Calculated properties

PbSi5 (space group #10) was studied in DFT-PBE, where its mean Pb-site bond distance (CN = 4) equals 2.690 Å.
Within DFT-PBEsol, Hg2Pb2SeTe3 (space group #6) is found to have a mean Pb-site bond distance (CN = 4) of 3.120 Å.
Pb3Ge5 (space group Pm) was studied in DFT (r2SCAN), where its mean Pb-site bond distance (CN = 4) equals 2.977 Å.
Hg3PbTe4 (space group #8) was studied in DFT-PBEsol, where its mean Pb-site bond distance (CN = 4) equals 3.170 Å.
Within DFT-PBEsol, CPbSiSn (space group #8) is found to have a mean Pb-site bond distance (CN = 4) of 3.056 Å.
Within rev-vdW-DF2, Pb3GeO4 (space group Cm) is found to have a mean Pb-site bond distance (CN = 4) of 2.429 Å.